Simulation summary

crystal, symmetry, system, functional, remark, overall reaction energy per atom removed [eV]
(01-12) GaF3 with one additional GaF3 unit, -, "reaction Ga* + 3 F* + 3 Si(CH3)3(OCH3)(g) → Ga(OCH3)3(g) + 3 SiF(CH3)3(g) at the added Ga atom (originally bonded to 6 F), 2.01 nm² cell", rev-vdW-DF2//r²SCAN+rVV10, r2SCAN+rVV10 missed its lab check on which materials etch, 1.38
six-coordinate site of α-AlF3(01-12), -, "reaction Al* + 3 F* + PMe3(g) → Al vacancy + AlF3(PMe3)(g) at a top Al atom (originally bonded to 6 F), 1.92 nm² cell", HSE06-D3(BJ)//r²SCAN+rVV10, not checked against measurements, 3.63
PdCl2(s), Pnnm, etch reaction PdCl2(s) + 2 NMe3(g) → PdCl2(NMe3)2(g), r²SCAN+rVV10, -, -0.75
SrF2(111), -, "reaction Sr* + 2 F* + 2 SiI4(g) → Sr vacancy + SrI2(g) + 2 SiFI3(g) at a top Sr atom (originally bonded to 7 F), 1.29 nm² cell", rev-vdW-DF2//r²SCAN+rVV10, r2SCAN+rVV10 missed its lab check on which materials etch, 4.74
CuCl(s), F-43m, etch reaction CuCl(s) + 2 N2H4(g) → CuCl(N2H4)2(g), ωB97M-V//r²SCAN+rVV10, only r2SCAN+rVV10 has a lab check's verdict, 0.01
beta-ZrF4 (-111), -, "reaction Zr* + 4 F* + 4 Si(CH3)3(OCH3)(g) → Zr vacancy + Zr(OCH3)4(g) + 4 SiF(CH3)3(g) at a top Zr atom (originally bonded to 6 F), 1.80 nm² cell", rev-vdW-DF2//r²SCAN+rVV10, r2SCAN+rVV10 missed its lab check on which materials etch, 1.83
ZnCl2(s), Pna21, etch reaction ZnCl2(s) + 2 SMe2(g) → ZnCl2(SMe2)2(g), RPBE//r²SCAN+rVV10, only r2SCAN+rVV10 has a lab check's verdict, -0.36
(10-14) NiCl2 with one additional NiCl2 unit, -, "reaction Ni* + 2 Cl* + HI(g) → NiClI(g) + HCl(g) at the added Ni atom (originally bonded to 4 Cl), 1.44 nm² cell", ωB97M-V//r²SCAN+rVV10, r2SCAN+rVV10 missed its lab check on which materials etch, 1.30
fluorinated rutile SnO2 (110) facet with 9.3 × 10¹⁴ F atoms/cm², -, "reaction Sn* + 4 F* + 3 CH4(g) → Sn vacancy + SnF(CH3)3(g) + 3 HF(g) at a top Sn atom (originally bonded to 5 O and 1 F), 1.29 nm² cell", rev-vdW-DF2//r²SCAN+rVV10, r2SCAN+rVV10 missed its lab check on which materials etch; sensitive to the slab's thickness, 6.60
bare bixbyite Y2O3(111), -, "reaction Y* + 3 CF3COOH(g) → Y vacancy holding 3 H + Y(CF3COO)3(g) at a top Y atom (originally bonded to 5 O), 1.94 nm² cell", r²SCAN+rVV10, this method missed its lab check on which materials etch, -0.98
NiF2(110) surface, -, "reaction Ni* + 2 F* + C2H6(g) → Ni vacancy + NiF(C2H5)(g) + HF(g) at a top Ni atom (originally bonded to 5 F), 1.20 nm² cell", rev-vdW-DF2//r²SCAN+rVV10, r2SCAN+rVV10 missed its lab check on which materials etch; another spin state is close in energy, 4.66
MnCl2(10-14) surface, -, "reaction Mn* + 2 Cl* + 2 iPrOH(g) → Mn vacancy + Mn(OiPr)2(g) + 2 HCl(g) at a top Mn atom (originally bonded to 5 Cl), 1.58 nm² cell", r²SCAN+rVV10, this method missed its lab check on which materials etch, 4.51
CdF2(111) surface, -, "reaction Cd* + 2 F* + 2 HBr(g) → Cd vacancy + CdBr2(g) + 2 HF(g) at a top Cd atom (originally bonded to 7 F), 1.50 nm² cell", rev-vdW-DF2//r²SCAN+rVV10, r2SCAN+rVV10 missed its lab check on which materials etch, 1.76
LaCl3(s), P63/m, etch reaction LaCl3(s) + 2 CH3COOH(g) → LaCl(CH3COO)2(g) + 2 HCl(g), r²SCAN+rVV10, -, 3.05
CoF2(110) surface, -, "reaction Co* + 2 F* + 2 SiCl4(g) → Co vacancy + CoCl2(g) + 2 SiFCl3(g) at a top Co atom (originally bonded to 5 F), 1.25 nm² cell", rev-vdW-DF2//r²SCAN+rVV10, r2SCAN+rVV10 missed its lab check on which materials etch; its electronic state is in doubt, 1.33
ScF3(100) (6-fold coordinated site), -, "reaction Sc* + 3 F* + 3 HI(g) → Sc vacancy + ScI3(g) + 3 HF(g) at a top Sc atom (originally bonded to 6 F), 1.62 nm² cell", RPBE//r²SCAN+rVV10, r2SCAN+rVV10 missed its lab check on which materials etch; includes a rearrangement of the surface; the vacancy's form may be peculiar to r2SCAN+rVV10, 4.97